Simulation summary

DD-r²SCAN predicts that S on O's site in monoclinic HfO2 [P21/c] (on the O site with 3 Hf neighbours at a mean 2.08 Å, net spin 0 μB at charge 0 and 1 μB at charge -1) (remark: such values missed their lab check) has an E_abs for electron photoemission to the conduction band from q = -1 (vertical) of 1.46 eV.